DFT results

monoclinic HfNb2TiO8 (Pm), Se_O center (site 1 of 8), 1 in 16 by DFT-r2SCAN → ΔE_sub 2.99 eV
monoclinic MgZn6O7 (Cm), neutral V_O center (site 2 of 7), 28-atom cell, from the pure elements by r2SCAN+D3(BJ)-ATM → formation energy 4.63 eV
monoclinic V6Pd3NiAg2 (C2/m) by MACE-MPA-0 (machine-learned potential) → bulk modulus B_0 169 GPa
LaPdGaAl2, film with its surfaces parallel to the (100) planes, about 9 Å thick ({100} on the underlying tetragonal axes) by DFT (LDA) → D(E) averaged from about 0.2 eV below to about 0.2 eV above E_F 0.681 states/eV per atom
FeAs, film with its surfaces parallel to the (001) planes, about 9 Å thick, with Sb for the outermost As by HISS → D(E) averaged from about 0.2 eV below to about 0.2 eV above E_F 0.157 states/eV per atom, spin polarisation in the vicinity of the Fermi level 66.44 %, maximum local spin moment 2.970 μ_B
monoclinic ScBr2I (C2/m), Y_Sc center, 1 in 8 by HSE06+D3(BJ) → theoretical largest E_g near the Fermi energy 3.474 eV, theoretical electronic gap between occupied and empty levels 3.474 eV
trigonal HfTi3C2As2 (P3m1), W_Ti center (site 1 of 3), 1 in 12 by PET-OMat-S (machine-learned potential) → ΔE_sub 1.33 eV
tetragonal KNaMg2P2 (P4mm) by DFT-HSE06 → theoretical largest E_g near the Fermi energy 2.194 eV, theoretical electronic gap between occupied and empty levels 2.194 eV
rocksalt ZrN by r2SCAN+D3(BJ)-ATM → D(E) averaged from about 0.4 eV below to about 0.4 eV above E_F 0.311 states/eV per atom
monoclinic Ca3HfZr2N6 (C2/m), S_N center (next to 3 Ca, 2 Hf and 1 Zr), 1 in 18 by r2SCAN+D3(BJ)-ATM → ΔE_sub 0.32 eV
hexagonal W2MoN3 (11-20) surface (P-6m2), 7.1 Å film by DFT-PBEsol → γ_surf 2.21 J m⁻²
orthorhombic LaIrZn (Pnma) by DFT-PBEsol → ΔE_f -0.57 eV/atom